First-principles data

| formula | space group | method | result |
|---|---|---|---|
| ZnSiN<sub>2</sub> (zinc silicon nitride) | P3m1, no. 156 | GGA-PBE | hole eff. mass (directional harmonic avg.) 0.589 mₑ; Hill shear modulus 91.46 GPa; E<sub>VRH</sub> 232.3 GPa; C11 300.8 GPa; C12 114.5 GPa |
| ordered PbHf<sub>0.5</sub>Zr<sub>0.5</sub>O<sub>3</sub> | P4/mmm, no. 123 | SevenNet-l3i5 (machine-learned potential) | volume per atom 14.6 A^3/atom |